{"formula": "hafnium zirconium carbide HfZrC2", "sg": "P4/mmm, #123", "xc": "DFT (r2SCAN)", "rms displacement along one axis at 298 K (Hf) [Å]": 0.047, "rms displacement along one axis at 298 K (Zr) [Å]": 0.047, "rms displacement along one axis at 298 K (C) [Å]": 0.059}
{"formula": "Ir4SiP", "sg": "P4/mmm, #123", "xc": "PBEsol+SOC", "phonon energy below which half of the resistivity at 77 K lies [meV]": 14}